Calculated properties

When the aqueous [Co(NCS)(H2O)5]⁺ ion (octahedral, quartet, ligand bound by 1 N; ligand, in any protonation state: thiocyanate) is calculated with B3LYP-D4/C-PCM with no outer waters, the bond length from Co to the ligand's N is 2.016 Å, the shortest bond length from Co to water is 2.138 Å and the longest bond length from Co to water is 2.158 Å.
When [Co(C2H3N)(H2O)5]2+ in water (octahedral, quartet, ligand bound by 1 N; ligand, in any protonation state: acetonitrile) is calculated with B3LYP-D4/C-PCM with no outer waters, the bond length from Co to the ligand's N is 2.078 Å, the shortest bond length from Co to water is 2.114 Å and the longest bond length from Co to water is 2.133 Å.